First-principles data

orthorhombic Ge3 Si4 Sn1 (Cmm2), boron-for-silicon substitution (B_Si) (next to 1 Ge, 2 Si and 1 Sn), sublattice concentration 1/16
functional: GGA-PBEsol
remark: doubtful
ΔE_sub: 0.6 eV

CdHg6SeTe6 (Imm2), Ga substituting for Hg (site 1 of 3), 1 in 12
functional: r²SCAN+SOC
remark: doubtful: it includes the strain energy of another functional's geometry
ΔE_sub: 0.2 eV

tetragonal Ge1 Si1 Ti2 V2 (P4mm), hafnium-for-vanadium substitution (Hf_V), sublattice concentration 1/8
functional: GGA-PBEsol
ΔE_sub: 0.8 eV

tetragonal yttrium platinum silicide (Y2Pt5Si2) (P4/mmm), calcium-for-yttrium substitution (Ca_Y) (12-fold site), sublattice concentration 1/8
functional: HSE
remark: doubtful: it includes the strain energy of another functional's geometry
ΔE_sub: 1.4 eV